DFT results

Crystal & Method & Remark & Relative energy of the singlet (triplet taken as zero) [kJ mol⁻¹] \\
\hline
gaseous Re(SiH2Cl)Cl4 & ωB97M-V//ωB97X-D3(BJ) & the singlet is spin-contaminated, so the true gap may be twice this; strong spin-orbit coupling is left out & 31.5 \\
gaseous V(CH3NCH2)(N(CH3)2)3 & ωB97M-V//ωB97X-D3(BJ) & a ground state's spin is unsure & 32.1 \\
gaseous Mo(N(CH3)2)Br3 & ωB97M-V//ωB97X-D3(BJ) & the singlet is spin-contaminated, so the true gap may be twice this & 29.8 \\